Simulation summary

DFT (r2SCAN) predicts that trigonal Mg7Li2 in P-31m has a formation enthalpy of -0.03 eV/atom.

DFT (r2SCAN) gives Nb2Al in I4/mmm (no spin) a formation enthalpy of -0.20 eV/atom.

HSEsol gives monoclinic AuLi2P in C2/c a calculated band-gap energy of 0.22 eV.

r2SCAN+rVV10 predicts that TlHgF2 in P-1 has a bulk elastic modulus of 31 GPa.

r2SCAN+rVV10 gives orthorhombic Pd4KP2 in Cmmm a calculated band-gap energy of 0.00 eV.

DFT (r2SCAN) gives InPaF6 in R-3m a formation enthalpy of -3.45 eV/atom.

rev-vdW-DF2 predicts that rhombohedral Cu5Te2 in R-3m has a formation enthalpy of -0.01 eV/atom.

DFT (r2SCAN) predicts that orthorhombic Cu4Rb5O9 in Immm has a calculated direct band gap of 1.22 eV.